Calculated properties

hexagonal BaNi3Zn2 (space group P6/mmm) was studied in MACE-MPA-0 (machine-learned potential), where its incompressibility equals 70 GPa.
Cd3Zn2Se3Te2 (space group Cm) was studied in MACE-MPA-0+D3(BJ) (machine-learned potential), where its incompressibility equals 47 GPa.
cubic MgTiIrIn (space group F-43m) was studied in LDA, where its incompressibility equals 158 GPa.
tetragonal HfTiNbCu (space group P4mm) was studied in PBEsol, where its incompressibility equals 136 GPa.
Within HSE06, rhombohedral Ca2Rh3Li (space group R-3m) is found to have an incompressibility of 87 GPa.
orthorhombic titanium orthosilicate (space group Pmc21) was studied in PBEsol, where its incompressibility equals 28 GPa.
tetragonal Mg4PtCu (space group I422) was studied in PET-MAD-S 1.6 (machine-learned potential), where its incompressibility equals 64 GPa.
Ga2Al3P2Bi3 (space group R3m) was studied in PET-MAD-S 1.6 (machine-learned potential), where its incompressibility equals 55 GPa.
Within EAM (force field), hexagonal Mg2PdAl (space group P63/mmc) is found to have an incompressibility of 61 GPa.
ScYPt2 (space group P4/mmm) was studied in HSE06, where its incompressibility equals 130 GPa.
orthorhombic Sc2S2Se (space group Immm) was studied in r2SCAN, where its incompressibility equals 61 GPa.
Within SevenNet-0 (machine-learned potential), K2TiRuO6 (space group Fm-3m) is found to have an incompressibility of 169 GPa.
Within MACE-MPA-0 (machine-learned potential), orthorhombic TiRuAuPt (space group Pmmm) is found to have an incompressibility of 225 GPa.
cubic Hf2RuCu (space group Fm-3m) was studied in HSE06, where its incompressibility equals 168 GPa.
Within r2SCAN, Ga2Al3P5 (space group C2) is found to have an incompressibility of 90 GPa.
monoclinic Mg10GdY (space group C2/m) was studied in r2SCAN, where its incompressibility equals 40 GPa.
Within PBEsol, AgCuGa2S2Te2 (space group C2) is found to have an incompressibility of 62 GPa.
cubic PdCuAl2 (space group Fm-3m) was studied in r2SCAN, where its incompressibility equals 156 GPa.
Within PET-OMat-S (machine-learned potential), monoclinic AuPb (space group P21/m) is found to have an incompressibility of 60 GPa.
tetragonal La2CdAl7 (space group P4mm) was studied in PBEsol, where its incompressibility equals 73 GPa.
Within LDA, RbKNaSb (space group F-43m) is found to have an incompressibility of 20 GPa.
Within PBEsol, tetragonal InB3P2Sb2 (space group P-4m2) is found to have an incompressibility of 101 GPa.
RbK4AuBi2 (space group R-3m) was studied in PBEsol, where its incompressibility equals 15 GPa.
Within HSE06, tetragonal TiNbMoAl (space group P4mm) is found to have an incompressibility of 167 GPa.
Within PET-OMat-S (machine-learned potential), orthorhombic TaAu (space group Cmcm) is found to have an incompressibility of 187 GPa.
tetragonal B2PAs (space group I-42d) was studied in PET-OMAD-S (machine-learned potential), where its incompressibility equals 145 GPa.
Within MACE-MPA-0 (machine-learned potential), cubic Mg2ScAg (space group F-43m) is found to have an incompressibility of 59 GPa.
monoclinic Sc2InAlGa2N6 (space group Pm) was studied in SevenNet-l3i5 (machine-learned potential), where its incompressibility equals 142 GPa.
YCoH6 (space group R-3m) was studied in PBEsol, where its incompressibility equals 89 GPa.
HfNbInC (space group P-3m1) was studied in SevenNet-l3i5 (machine-learned potential), where its incompressibility equals 131 GPa.
Within MACE-MPA-0 (machine-learned potential), orthorhombic ReCoB2 (space group Amm2) is found to have an incompressibility of 341 GPa.
Within PBEsol, PbGeSi6 (space group R3m) is found to have an incompressibility of 77 GPa.